DFT results

Q: What does r²SCAN give for ordered Cs0.875Li0.125Sn (Pa-3)?
A: The net magnetic moment is 0.00 μB per atom.